Calculated properties

- Co4MgZr (F-43m, #216): GGA-PBEsol a 6.743 Å, mass per unit volume 7.611 g/cm3, average nearest-neighbour interatomic distance 2.515 Å, average distance d_avg from Co to the 6 nearest atoms 2.384 Å
- BrClH2O2PbSr (P3m1, #156), SL with (m, n) = (1, 1): r²SCAN cell volume per atom 19 A^3/atom
- AsTe (Fm-3m, #225): TM formation energy 0.1 eV/atom
- ordered ZnS0.5Se0.25Te0.25 (I-4, #82): mTASK photon energy at which the absorption coefficient reaches 10 μm⁻¹ 4.277 eV, optical reflectivity at a wavelength of 589 nm 16.25 %, refractive index n (λ = 589 nm) 2.351, Im(ñ) at 589 nm 0.000, refractive index n (λ = 193 nm) 2.851, Im(ñ) at 193 nm 1.297